First-principles data

Task: estimate the LAK on r²SCAN geometries result for an In atom (neighbours O at 2.06, 2.06, 2.07 and 2.09 Å; nearest metal Ga at 3.28 Å; 3.86 Å from the defect) at an O vacancy (charge +1; the missing O was bonded to 3 In; nearest metals In at 2.1 Å, In at 2.3 Å, In at 2.5 Å, Ga at 3.2 Å and Zn at 3.6 Å) in underdense amorphous InGaZnO4 of density 4.75 g/cm³ (remark: a learned potential made the glass; it may ionize in a larger cell; this form is never the stable one in HSE06).
Answer: local s spin magnetization inside the PAW sphere 0.008 electrons, p spin population ρ_p inside the atom's PAW sphere 0.000 electrons and on-site d spin population (PAW sphere) 0.000 electrons